Computed values

Ti<sub>3</sub>C<sub>2</sub>Cl<sub>2</sub>/single-layer SnO | r2SCAN+rVV10 with HSE06 band edges (remark: this method failed a lab check: a barrier's change between two contacts, against spectra) | electron injection barrier 2.397 eV | hole injection barrier 1.592 eV
Sb/AlGaSb<sub>2</sub>(110) | r²SCAN | specific interfacial energy 0.50 J m⁻²
P63/mmc Ta2AlC(0001) on I-42m Ag2ZnSnS4(103) | r2SCAN+rVV10 with HSE06 band edges (remark: this method failed a lab check: a barrier's change between two metals on one substrate) | electron injection barrier 0.89 eV | hole injection barrier 0.44 eV
orthorhombic Cu<sub>3</sub>Ge(001) on tetragonal Ga<sub>2</sub>Te<sub>5</sub>(101) | r2SCAN+rVV10 (remark: this method failed a lab check: work of separation) | interfacial work of separation 1.07 J m⁻²